Calculated properties

At the r2SCAN+rVV10 level, monolayer H-WTe2 on a polar monolayer of α-In2Se3 (2×2 on √3×√3 cells, rotated by 30°, the polar layer strained to fit, as the polar layer's dipole switches from away from H-WTe2 to toward it) (remark: not checked against measurements; rough, as the gap is nearly or fully closed) shows an area-normalized energy change of 1.59 meV/Å^2, a change in electrostatic potential difference (top vacuum minus bottom vacuum) of 2.205 V, a change in the conduction band offset (H-WTe2's edge minus the polar layer's) of -0.891 eV and a change in the mean electrostatic potential at H-WTe2's atoms relative to the polar layer's of 0.924 V.

At the HSE06-D3(BJ) on r2SCAN+rVV10 geometries level, monolayer MoS2 supported by a polar CuInP2Se6 monolayer (2×2 on 1×1 cells, the polar layer strained to fit, as the polar layer's dipole switches from away from MoS2 to toward it) (remark: not checked against measurements; probably too large, from the D3 term) shows an area-normalized energy change of -3.55 meV/Å^2.

At the r2SCAN+rVV10 level, monolayer MoS2 supported by a polar CuInP2S6 monolayer (2×2 on 1×1 cells, the polar layer strained to fit, as the polar layer's dipole switches from away from MoS2 to toward it) (remark: not checked against measurements) shows an area-normalized energy change of -1.70 meV/Å^2, a change in electrostatic potential difference (top vacuum minus bottom vacuum) of 0.982 V, a change in valence band offset (MoS2 VBM minus polar-layer VBM) of -0.446 eV, a Δ[E_CBM(MoS2) − E_CBM(polar layer)] of -0.513 eV and a change in the atom-averaged electrostatic potential difference V(MoS2) − V(polar layer) of 0.481 V.

At the optB86b-vdW level, 1L-GaS on polar 1L-Ga2S3 (α-In2Se3 type) (1×1 on 1×1 cells, the polar layer strained to fit, as the polar layer's dipole switches from away from GaS to toward it) (remark: not checked against measurements) shows an area-normalized energy change of 0.57 meV/Å^2, a change in electrostatic potential difference (top vacuum minus bottom vacuum) of 2.822 V and a change in the atom-averaged electrostatic potential difference V(GaS) − V(polar layer) of 1.389 V.

According to optB86b-vdW, 1L-SnSe2 on polar 1L-In2S3 (α-In2Se3 type) (1×1 on 1×1 cells, the polar layer strained to fit, as the polar layer's dipole switches from away from SnSe2 to toward it) (remark: not checked against measurements) has an area-normalized energy change of 0.90 meV/Å^2, a change in electrostatic potential difference (top vacuum minus bottom vacuum) of 2.789 V and a change in the atom-averaged electrostatic potential difference V(SnSe2) − V(polar layer) of 1.340 V.

At the rev-vdW-DF2 level, monolayer H-MoTe2 on a polar monolayer of α-In2Se3-type Ga2S3 (1×1 on 1×1 cells, the polar layer strained to fit, as the polar layer's dipole switches from away from H-MoTe2 to toward it) (remark: not checked against measurements) shows an area-normalized energy change of 1.93 meV/Å^2, a change in electrostatic potential difference (top vacuum minus bottom vacuum) of 2.673 V, a change in the conduction band offset (H-MoTe2's edge minus the polar layer's) of -1.128 eV and a change in the mean electrostatic potential at H-MoTe2's atoms relative to the polar layer's of 1.214 V.

At the r2SCAN+rVV10 level, monolayer MoS2 supported by a polar CuBiP2S6 monolayer (2×2 on 1×1 cells, the polar layer strained to fit, as the polar layer's dipole switches from away from MoS2 to toward it) (remark: not checked against measurements) shows an area-normalized energy change of -1.38 meV/Å^2, a change in electrostatic potential difference (top vacuum minus bottom vacuum) of 0.551 V and a change in the atom-averaged electrostatic potential difference V(MoS2) − V(polar layer) of 0.277 V.

At the HSE06-D3(BJ) on r2SCAN+rVV10 geometries level, monolayer PtS2 supported by a polar CuInP2S6 monolayer (√3×√3 on 1×1 cells, rotated by 30°, the polar layer strained to fit, as the polar layer's dipole switches from away from PtS2 to toward it) (remark: not checked against measurements; probably too large, from the D3 term) shows an area-normalized energy change of -4.95 meV/Å^2.

At the HSE06-D3(BJ) on r2SCAN+rVV10 geometries level, 1L-WS2 on polar 1L-Al2Se3 (α-In2Se3 type) (2×2 on √3×√3 cells, rotated by 30°, the polar layer strained to fit, as the polar layer's dipole switches from away from WS2 to toward it) (remark: not checked against measurements) shows an area-normalized energy change of 0.64 meV/Å^2 and a change in electrostatic potential difference (top vacuum minus bottom vacuum) of 4.012 V.

According to rev-vdW-DF2, monolayer BN supported by a polar CuBiP2Se6 monolayer (√7×√7 on 1×1 cells, rotated by 19°, the polar layer strained to fit, as the polar layer's dipole switches from away from BN to toward it) (remark: not checked against measurements) has an area-normalized energy change of -0.69 meV/Å^2, a change in electrostatic potential difference (top vacuum minus bottom vacuum) of 0.606 V, a change in valence band offset (BN VBM minus polar-layer VBM) of -0.281 eV, a Δ[E_CBM(BN) − E_CBM(polar layer)] of -0.359 eV and a change in the atom-averaged electrostatic potential difference V(BN) − V(polar layer) of 0.312 V.

At the HSE06-D3(BJ) on r2SCAN+rVV10 geometries level, 1L-PtS2 on polar 1L-Ga2S3 (α-In2Se3 type) (1×1 on 1×1 cells, the polar layer strained to fit, as the polar layer's dipole switches from away from PtS2 to toward it) (remark: not checked against measurements) shows an area-normalized energy change of 1.01 meV/Å^2 and a change in electrostatic potential difference (top vacuum minus bottom vacuum) of 3.396 V.

According to optB86b-vdW, monolayer HfSe2 on a polar monolayer of CuInP2Se6 (√3×√3 on 1×1 cells, rotated by 30°, the polar layer strained to fit, as the polar layer's dipole switches from away from HfSe2 to toward it) (remark: not checked against measurements) has an area-normalized energy change of -0.55 meV/Å^2, a change in electrostatic potential difference (top vacuum minus bottom vacuum) of 0.581 V, a Δ[E_CBM(HfSe2) − E_CBM(polar layer)] of -0.296 eV and a change in the atom-averaged electrostatic potential difference V(HfSe2) − V(polar layer) of 0.268 V.

At the r2SCAN+rVV10 level, monolayer PtSe2 on a polar monolayer of α-In2Se3-type Ga2Se3 (1×1 on 1×1 cells, the polar layer strained to fit, as the polar layer's dipole switches from away from PtSe2 to toward it) (remark: not checked against measurements) shows an area-normalized energy change of 1.21 meV/Å^2, a change in electrostatic potential difference (top vacuum minus bottom vacuum) of 2.568 V, a change in valence band offset (PtSe2 VBM minus polar-layer VBM) of -1.274 eV and a change in the atom-averaged electrostatic potential difference V(PtSe2) − V(polar layer) of 1.237 V.

According to HSE06-D3(BJ) on r2SCAN+rVV10 geometries, 1L-ZrSe2 on polar 1L-Ga2Se3 (α-In2Se3 type) (1×1 on 1×1 cells, the polar layer strained to fit, as the polar layer's dipole switches from away from ZrSe2 to toward it) (remark: not checked against measurements) has an area-normalized energy change of 1.24 meV/Å^2.

At the r2SCAN+rVV10 level, monolayer WS2 supported by a polar CuGaP2Se6 monolayer (2×2 on 1×1 cells, the polar layer strained to fit, as the polar layer's dipole switches from away from WS2 to toward it) (remark: not checked against measurements) shows an area-normalized energy change of -1.45 meV/Å^2, a change in electrostatic potential difference (top vacuum minus bottom vacuum) of 0.683 V, a Δ[E_CBM(WS2) − E_CBM(polar layer)] of -0.337 eV and a change in the atom-averaged electrostatic potential difference V(WS2) − V(polar layer) of 0.313 V.

According to r2SCAN+rVV10, 1L-HfSe2 on polar 1L-Ga2Se3 (α-In2Se3 type) (1×1 on 1×1 cells, the polar layer strained to fit, as the polar layer's dipole switches from away from HfSe2 to toward it) (remark: not checked against measurements; rough, as the gap is nearly or fully closed) has an area-normalized energy change of 0.71 meV/Å^2, a Δ[E_CBM(HfSe2) − E_CBM(polar layer)] of -1.112 eV and a change in the atom-averaged electrostatic potential difference V(HfSe2) − V(polar layer) of 1.238 V.